Computed values

1. Si₂Ge-back-bonded Ge dangling bond near the interface of SiO₂ with strain-free Si₀.₇₅Ge₀.₂₅(001), 1.4 Å into the Si0.75Ge0.25 from interface 1, total charge 0, reaction: Ge• + H2 → Ge-H + H: HSE06 + transition-state theory with a kT/h prefactor (remark: one path at one site in one model; the released atom ends up bonded, not free; an end point may not be fully relaxed; the reactants have a lower arrangement; this method missed its lab check) common logarithm of the forward rate coefficient in s⁻¹, with zero-point correction, at 125 °C -1.8, common logarithm of the forward rate coefficient in s⁻¹, with zero-point correction, at 400 °C 4.4
2. near-interfacial V_O in an amorphous Al₂O₃/InGa₃Zn₂O₈ bilayer, both layers amorphous, 2.6 Å into the amorphous InGa3Zn2O8 from interface 1, total charge +1, reaction: H in the O vacancy → the vacancy + H on a nearby anion: HISS + transition-state theory with a kT/h prefactor (remark: one path at one site in one model; not checked against measurements) common logarithm of the forward rate coefficient in s⁻¹, with zero-point correction, at 125 °C -0.9, common logarithm of the forward rate coefficient in s⁻¹, with zero-point correction, at 400 °C 4.9
3. near-interface V_O, SiO₂ on the polar faces of GaN, 6.1 Å into the amorphous SiO2 from interface 1, the Ga face, (0001), of GaN against SiO2, total charge 0, reaction: Si-Si + H2O → Si-OH + H-Si: r²SCAN + transition-state theory with a kT/h prefactor (remark: one path at one site in one model; may include a change elsewhere in the stack; not checked against measurements) common logarithm of the forward rate coefficient in s⁻¹, with zero-point correction, at 125 °C 1.4, common logarithm of the forward rate coefficient in s⁻¹, with zero-point correction, at 400 °C 6.3, log10 of the reverse-reaction rate per second with zero-point vibrational energy correction, 125 °C -32.5, log10 of the reverse-reaction rate per second with zero-point vibrational energy correction, 400 °C -13.7
4. O vacancy near the interface of SiO₂ on the ±c polar faces of 4H-SiC, 5.2 Å into the amorphous SiO2 from interface 1, the Si face, (0001), of 4H-SiC against SiO2, total charge 0, reaction: Si-Si + HF → Si-F + H-Si: RPBE + transition-state theory with a kT/h prefactor (remark: one path at one site in one model; not checked against measurements) common logarithm of the forward rate coefficient in s⁻¹, with zero-point correction, at 125 °C -5.4, common logarithm of the forward rate coefficient in s⁻¹, with zero-point correction, at 400 °C 2.3, log10 of the reverse-reaction rate per second with zero-point vibrational energy correction, 125 °C -26.1, log10 of the reverse-reaction rate per second with zero-point vibrational energy correction, 400 °C -9.9